DFT results

D019 Fe3Ga (space group P6_3/mmc) was studied in r2SCAN with spin–orbit coupling, where its magnetic anisotropy energy density equals -0.82 MJ/m³ and its E_MAE equals -0.083 meV per magnetic atom.
Within r2SCAN with spin–orbit coupling, orthorhombic As1 Ru1 V1 (space group Pnma) is found to have a magnetic anisotropy energy density of 0.22 MJ/m³ and an E_MAE of 0.061 meV per magnetic atom.
Within r2SCAN with spin–orbit coupling, WFe2Ni2 (space group C2/m) is found to have a magnetic anisotropy energy density of 2.25 MJ/m³.
orthorhombic Co2 Cu1 Hf2 (space group Immm) was studied in r2SCAN with spin–orbit coupling, where its magnetic anisotropy energy density equals 0.015 MJ/m³ and its E_MAE equals 0.0036 meV per magnetic atom.
tetragonal Fe1 Ge2 Ti1 (space group P4/nmm) was studied in r2SCAN with spin–orbit coupling, where its magnetic anisotropy energy density equals -0.24 MJ/m³ and its E_MAE equals -0.091 meV per magnetic atom.
Within r2SCAN with spin–orbit coupling, Fe6Ge2C (space group P4/mmm) is found to have a magnetic anisotropy energy density of 0.16 MJ/m³, an E_MAE of 0.017 meV per magnetic atom, an anisotropy field of 0.61 T, a hardness parameter κ of 0.68 and an upper limit of the energy product of 84 kJ/m³.
tetragonal Al1 Mn4 Ti5 (space group P4/mmm) was studied in r2SCAN with spin–orbit coupling, where its magnetic anisotropy energy density equals -0.0053 MJ/m³ and its E_MAE equals -0.0023 meV per magnetic atom.
Within r2SCAN with spin–orbit coupling, Ni2Pd4Zn (space group C2/m) is found to have a magnetic anisotropy energy density of 0.67 MJ/m³, an E_MAE of 0.20 meV per magnetic atom, an anisotropy field of 5.9 T, a hardness parameter κ of 3.24 and an upper limit of the energy product of 16 kJ/m³.
Within r2SCAN with spin–orbit coupling, orthorhombic Ir5 Mn1 Nb2 (space group Amm2) is found to have a magnetic anisotropy energy density of 3.03 MJ/m³ and an E_MAE of 2.2 meV per magnetic atom.
Within r2SCAN with spin–orbit coupling, rhombohedral Co9 La1 Sc2 (space group R-3m) is found to have a magnetic anisotropy energy density of 1.39 MJ/m³, an E_MAE of 0.16 meV per magnetic atom and an anisotropy field of 4.2 T.
Within r2SCAN with spin–orbit coupling, orthorhombic Pd5 V1 (space group Amm2) is found to have a magnetic anisotropy energy density of 0.24 MJ/m³ and an E_MAE of 0.13 meV per magnetic atom.
orthorhombic Co1 Ge2 Ni1 (space group Pmc2_1) was studied in r2SCAN with spin–orbit coupling, where its magnetic anisotropy energy density equals 0.046 MJ/m³ and its E_MAE equals 0.015 meV per magnetic atom.
rhombohedral C1 Cr2 Ir1 (space group R3m) was studied in r2SCAN with spin–orbit coupling, where its magnetic anisotropy energy density equals 2.91 MJ/m³ and its E_MAE equals 0.79 meV per magnetic atom.
Within r2SCAN with spin–orbit coupling, tetragonal Ge1 Mn1 Nb1 (space group P4/nmm) is found to have a magnetic anisotropy energy density of 1.09 MJ/m³, an E_MAE of 0.30 meV per magnetic atom, an anisotropy field of 4.4 T, a hardness parameter κ of 1.89 and an upper limit of the energy product of 76 kJ/m³.
Within r2SCAN with spin–orbit coupling, KFeAuI5 (space group C2/c) is found to have a magnetic anisotropy energy density of 0.19 MJ/m³ and an E_MAE of 0.38 meV per magnetic atom.
Within r2SCAN with spin–orbit coupling, orthorhombic B4 Mn1 Mo1 W2 (space group Pmm2) is found to have a magnetic anisotropy energy density of 0.062 MJ/m³ and an E_MAE of 0.031 meV per magnetic atom.
Fe2Pd3Pt3 (space group Pmmm) was studied in r2SCAN with spin–orbit coupling, where its magnetic anisotropy energy density equals 0.74 MJ/m³, its E_MAE equals 0.27 meV per magnetic atom, its anisotropy field equals 2.0 T, its hardness parameter κ equals 1.03 and its upper limit of the energy product equals 176 kJ/m³.
Within r2SCAN with spin–orbit coupling, orthorhombic Cu2 Ni1 Se2 (space group Ibam) is found to have a magnetic anisotropy energy density of 0.33 MJ/m³ and an E_MAE of 0.16 meV per magnetic atom.
Within r2SCAN with spin–orbit coupling, orthorhombic Co5 Ni1 Sc6 (space group Cmmm) is found to have a magnetic anisotropy energy density of 0.0004 MJ/m³.
Within r2SCAN with spin–orbit coupling, rhombohedral Co6 Nb7 (space group R-3m) is found to have a magnetic anisotropy energy density of 0.46 MJ/m³ and an E_MAE of 0.089 meV per magnetic atom.
rhombohedral Al3 Mn1 Pd4 (space group R-3m) was studied in r2SCAN with spin–orbit coupling, where its magnetic anisotropy energy density equals 0.13 MJ/m³, its E_MAE equals 0.094 meV per magnetic atom and its anisotropy field equals 0.75 T.
tetragonal Fe1 Nb5 W4 (space group P4/mmm) was studied in r2SCAN with spin–orbit coupling, where its magnetic anisotropy energy density equals 0.65 MJ/m³ and its E_MAE equals 0.67 meV per magnetic atom.
Within r2SCAN with spin–orbit coupling, tetragonal Co2 Cu1 Pt3 (space group P4/mmm) is found to have a magnetic anisotropy energy density of 5.33 MJ/m³, an E_MAE of 1.3 meV per magnetic atom, an anisotropy field of 18 T, a hardness parameter κ of 3.42 and an upper limit of the energy product of 114 kJ/m³.
VNi12Ga3 (space group P4/mmm) was studied in r2SCAN with spin–orbit coupling, where its magnetic anisotropy energy density equals 0.18 MJ/m³ and its E_MAE equals 0.040 meV per magnetic atom.
Within r2SCAN with spin–orbit coupling, orthorhombic Al3 Mn1 Sc4 (space group Pmmm) is found to have a magnetic anisotropy energy density of 0.056 MJ/m³ and an E_MAE of 0.054 meV per magnetic atom.
Zr2Ta3Fe (space group P63/mmc) was studied in r2SCAN with spin–orbit coupling, where its magnetic anisotropy energy density equals -1.72 MJ/m³ and its E_MAE equals -1.2 meV per magnetic atom.
tetragonal Cu5 Fe1 Pd4 (space group P4/mmm) was studied in r2SCAN with spin–orbit coupling, where its magnetic anisotropy energy density equals -0.30 MJ/m³ and its E_MAE equals -0.24 meV per magnetic atom.
Within r2SCAN with spin–orbit coupling, orthorhombic Ag1 Al1 Ti1 (space group Imma) is found to have a magnetic anisotropy energy density of 0.12 MJ/m³.
orthorhombic Fe1 Si1 Zr2 (space group Amm2) was studied in r2SCAN with spin–orbit coupling, where its magnetic anisotropy energy density equals 0.21 MJ/m³ and its E_MAE equals 0.092 meV per magnetic atom.
tetragonal Pt1 Ti2 V1 (space group P4/mmm) was studied in r2SCAN with spin–orbit coupling, where its magnetic anisotropy energy density equals 0.012 MJ/m³ and its E_MAE equals 0.0045 meV per magnetic atom.
Within r2SCAN with spin–orbit coupling, MnPd4PtP (space group P4/mmm) is found to have a magnetic anisotropy energy density of -1.46 MJ/m³ and an E_MAE of -0.96 meV per magnetic atom.
NbFeRuPt (space group Pmmm) was studied in r2SCAN with spin–orbit coupling, where its magnetic anisotropy energy density equals 1.10 MJ/m³, its E_MAE equals 0.40 meV per magnetic atom, its anisotropy field equals 5.2 T, its hardness parameter κ equals 2.19 and its upper limit of the energy product equals 57 kJ/m³.